Calculated properties

With binary-encounter-Bethe (BEB) theory on G0W0 levels//ωB97X-D3(BJ), we obtain for gaseous Mo(NMe2) (name: (dimethylamido)molybdenum) (remark: not checked against measurements) a total electron-impact ionization cross section at 8 eV of 0.408 Å², a total electron-impact ionization cross section at 10 eV of 1.75 Å², a total electron-impact ionization cross section at 12 eV of 3.15 Å², a total electron-impact ionization cross section at 15 eV of 5.25 Å², a total electron-impact ionization cross section at 20 eV of 8.74 Å² and a total electron-impact ionization cross section at 30 eV of 13.1 Å².
Calculations on gaseous MgBr (name: magnesium monobromide) with binary-encounter-Bethe (BEB) theory on G0W0 levels//ωB97X-D3(BJ) (remark: not checked against measurements) yield a total electron-impact ionization cross section at 8 eV of 0.0293 Å², a total electron-impact ionization cross section at 10 eV of 0.513 Å², a total electron-impact ionization cross section at 12 eV of 1.60 Å², a total electron-impact ionization cross section at 15 eV of 3.42 Å², a total electron-impact ionization cross section at 20 eV of 5.49 Å² and a total electron-impact ionization cross section at 30 eV of 7.51 Å².
Calculations on gaseous TeMe(NiPr2) (name: (diisopropylamido)(methyl)tellurium) with binary-encounter-Bethe (BEB) theory on G0W0 levels//ωB97X-D3(BJ) (remark: not checked against measurements) yield a total electron-impact ionization cross section at 8 eV of 0.164 Å², a total electron-impact ionization cross section at 10 eV of 1.32 Å², a total electron-impact ionization cross section at 12 eV of 2.63 Å², a total electron-impact ionization cross section at 15 eV of 5.89 Å², a total electron-impact ionization cross section at 20 eV of 12.6 Å² and a total electron-impact ionization cross section at 30 eV of 21.8 Å².